* CdBe4Te5 in I-4m2: HSE06 with spin-orbit coupling n-region electron density-of-states mass mde 0.67 m_0, calculated difference between the lowest direct and fundamental band gaps (E_dir − Eg) 0.00 eV